Simulation summary

## Cu(111)/double-layer graphene coincidence interface containing P, most stable site, one solute atom per 0.66 nm², matched at 12:13 surface cells, rotated by 16.1°, graphene strained by -1.5% and -1.5%
r²SCAN+rVV10 results
remark: an idealized interface, with no sites tried inside the graphene
nearest Cu neighbour distance from the P solute: 2.49 Å
nearest C neighbour distance from the P solute: 3.35 Å
Bader charge of the phosphorus solute: -0.60 e
Hirshfeld magnetic moment on the P solute atom: 0.00 Bohr magnetons
Voronoi polyhedral volume of the P solute atom: 14.1 Å^3